We ran a learned potential, which relaxed it where DFT didn't on TlTe [P4/mmm] and found that its volume, as a learned potential alone relaxes it is 31.03 Å³ per atom, its formation energy, as a learned potential alone relaxes it is -0.156 eV per atom and its energy above rivals, as a learned potential alone relaxes it is 71 meV per atom. We ran a learned potential, which relaxed it where DFT didn't on Nb2N3 [P-3m1] and found that its volume, as a learned potential alone relaxes it is 11.81 Å³ per atom, its formation energy, as a learned potential alone relaxes it is -0.707 eV per atom and its energy above rivals, as a learned potential alone relaxes it is 343 meV per atom. We ran a learned potential, which relaxed it where DFT didn't on TiBeSi [P-62m] and found that its volume, as a learned potential alone relaxes it is 12.80 Å³ per atom, its formation energy, as a learned potential alone relaxes it is -0.381 eV per atom and its energy above rivals, as a learned potential alone relaxes it is 147 meV per atom. When AuCsBr6 [R-3] is calculated with the learned potential PET-MAD, at its own relaxed structure and not DFT's, the volume, as a learned potential alone relaxes it is 33.48 Å³ per atom, the formation energy, as a learned potential alone relaxes it is -0.544 eV per atom and the energy above rivals, as a learned potential alone relaxes it is 133 meV per atom.